First-principles data

When a Si dangling bond (backed by two Si and one O) with Sb in place of the Si near the interface of HfO2 on Si(001) (0.5 Å into the Si from interface 1, the upper (001) face of Si against HfO2) is calculated with DFT-HSE06 (remark: one site in one model; a metastable level; this method missed its lab check), the defect level (-1/-2) above E<sub>V</sub> of silicon is 1.13 eV.
When an O atom (bonded to 1 In and 2 Ga; 2.79 Å from the defect) at interstitial H (charge -1; as a hydroxyl; nearest metals Zn at 2.5 Å, In at 2.6 Å, Ga at 2.6 Å, Zn at 2.6 Å and Zn at 2.7 Å) in amorphous In-Ga-Zn oxide (In:Ga:Zn = 2:1:2) is calculated with DFT-r2SCAN (remark: such values missed their lab check; a learned potential made the glass; it may ionize in a larger cell; metals trap two of the electrons, and in HSE06 such forms are almost never as stable as charge +1), the C_Q (e²qQ/h) of ¹⁷O is 5.42 MHz and the quadrupolar asymmetry parameter η<sub>Q</sub> is 0.14.
When a surface Mo atom (bonded to 10 Mo, and to Si of the adsorbate; 0.1 Å above the adsorbate-free surface's top heavy atom) beside the adsorbed product of the step SiH3* → SiH2* + H* (earlier: SiH4 dissociates at its bond to H) on clean Mo(110) (coverage 0.89 per nm²) is calculated with r²SCAN on r²SCAN+rVV10 geometries (remark: the product may have lower forms), the ground-state partial charge on Mo from Bader analysis is 0.08 e and the Bader atomic charge q(Mo) in the core-hole final state, hole charge counted is -0.36 e.
When B1-phase AlN with In occupying 8.33% of cation sites (stress-free, one quasi-random Al44In4N48 cell) is calculated with r²SCAN+rVV10 (remark: this method missed its lab check), the energy referenced to the wurtzite polymorph is 396.5 meV per formula unit.
We ran r²SCAN-D4//ωB97X-D3(BJ) on dissociative electron capture by gaseous CF<sub>3</sub>CH<sub>2</sub>CF<sub>3</sub> to give CF<sub>3</sub>CH<sub>2</sub>CF<sub>2</sub> + F⁻ (parent molecule: 1,1,1,3,3,3-hexafluoropropane) (remark: not checked against measurements) and found that its thermochemical reaction threshold ΔE(0 K) is 1.93 eV.
When the band of the bend of OH bonded to two Al (the 2nd highest in wavenumber of 4 such; 2 modes per cell) at the reacting site before the step O-H* + SiMe3Cl → O-SiMe3* + HCl on hydroxylated alpha-Al<sub>2</sub>O<sub>3</sub> (0001) carrying 15.3 × 10¹⁴ bridging OH/cm² (1.4 nm² cell) is calculated with DFT-PBEsol (remark: not checked against measurements), the IR intensity per cell with the field normal to the surface is 10 km/mol.
When an O atom (bonded to 2 In, 1 Ga and 1 Zn; to 2 In and 1 Zn without the defect; 2.43 Å from the defect) at interstitial H (charge -1; as H on metal; nearest metals Zn at 1.7 Å, In at 2.0 Å, Zn at 2.1 Å, Ga at 2.7 Å and Ga at 3.4 Å) in a-InGaZnO<sub>4</sub> obtained at a quenching rate of 270 K ps⁻¹ is calculated with DFT-r2SCAN (remark: not checked against measurements; a learned potential made the glass; usually not the lowest form at this charge; without the cell's charged background, about 0.2 eV higher per unit of positive charge; with the core hole its sign may differ), the O 1s binding energy shift in the initial-state approximation, relative to the O mean in the pristine film is -0.03 eV and the initial-state chemical shift of the O 1s XPS binding energy from the same atom's defect-free value is 0.10 eV.
We ran LAK ΔSCF on r²SCAN geometries on a Ga atom (with a share of the trapped electrons; neighbours O at 1.86, 1.90, 2.01 and 2.18 Å; nearest metal In at 2.65 Å; 1.58 Å from the defect) at an O vacancy (charge 0; the missing O was bonded to 1 In and 3 Ga; nearest metals In at 1.5 Å, Ga at 1.6 Å, Ga at 2.7 Å, Ga at 2.7 Å and Ga at 3.1 Å) in amorphous In-Ga-O with In:Ga = 1:1 (remark: not checked against measurements; a learned potential made the glass; includes a lasting rearrangement of the glass) and found that its Ga 2p core-level binding energy shift relative to the Ga average in the defect-free film is -0.37 eV.
We ran r²SCAN-D4//ωB97X-D3(BJ) on gaseous SiMe3(SH) (name: trimethyl(sulfanyl)silane) (remark: not checked against measurements) and found that its vertical ionization potential is 8.99 eV and its AIE is 8.81 eV.
When the reaction Si-N + H2 → Si-H + H-N of one molecule with one Si-N bond in amorphous SiOCN with 11% H (modelled as Si40O40N18C10H14) (at one 1.71 Å bond picked as typical, with the attacked Si bonded to 1 O and 3 N, and the leaving N to 3 Si at angles of 117° and 135° to the bond) is calculated with r²SCAN+rVV10 (remark: the glass is a bond-switching model; the attacked bond doesn't fully break; a higher saddle may lie on the way), the theoretical supercell bandgap at the Γ point in the transition state is 4.39 eV.
When an In atom (neighbours O at 2.07, 2.08, 2.23, 2.25, 2.43 and 2.59 Å; nearest metal In at 3.29 Å; 5.42 Å from the defect) at an O vacancy (charge +1; the missing O was bonded to 3 In; nearest metals In at 1.8 Å, In at 2.3 Å, In at 3.4 Å, In at 3.6 Å and In at 3.7 Å) in amorphous In-Zn-O with In:Zn = 2:1 is calculated with HSE06 on r²SCAN geometries (remark: a learned potential made the glass; it may ionize in a larger cell; this form is never the stable one in HSE06), the integrated s spin density within the atom's PAW sphere is 0.003 electrons, the spin-up minus spin-down p occupancy of the atom's PAW sphere is 0.003 electrons and the l = 2 spin population in the atom's PAW augmentation sphere is 0.001 electrons.
When gaseous ReOF5 (name: pentafluorooxorhenium) is calculated with r²SCAN-D4//ωB97X-D3(BJ) (remark: not checked against measurements), the vertical ionization potential is 13.79 eV, the AIE is 12.94 eV, the E(neutral) − E(anion) with both at the neutral equilibrium geometry is 3.61 eV, the adiabatic EA is 4.04 eV and the vertical detachment energy of the anion is 4.38 eV.